Calculated properties

hybrid DFT (HSE06) predicts that the P–Cd complex (P_N–Cd_Ga) in wurtzite GaN (remark: Cd_Ga–P_N can rearrange into a lower defect) has a metastable transition level above valence band (+3/+2) of 0.92 eV, a metastable transition level below conduction band (+3/+2) of 2.28 eV, a metastable transition level above valence band (+2/+1) of 0.03 eV, a metastable transition level below conduction band (+2/+1) of 3.16 eV, a metastable transition level above valence band (+1/0) of 0.37 eV and a metastable transition level below conduction band (+1/0) of 2.83 eV.

DFT (r2SCAN) predicts that Ba on Hf's site next to Sc on Hf's site in monoclinic HfO2 (space group P21/c) has a metastable transition level above valence band (-2/-3) of 1.42 eV.